Computed values

low-density a-InGaZnO4 (ρ = 4.75 g/cm³), O atom (bonded to 3 In and 1 Zn; 3.75 Å from the defect) at an O vacancy holding one H (charge +1; as H on metal; the missing O was bonded to 1 In, 1 Ga and 2 Zn; nearest metals Zn at 1.7 Å, Zn at 1.9 Å, Ga at 2.2 Å, In at 2.5 Å and Zn at 3.1 Å); HSE06 on r2SCAN geometries (remark: such values missed their lab check; a learned potential made the glass; the sign means little, as η is near 1); ¹⁷O QCC (C_Q): 2.93 MHz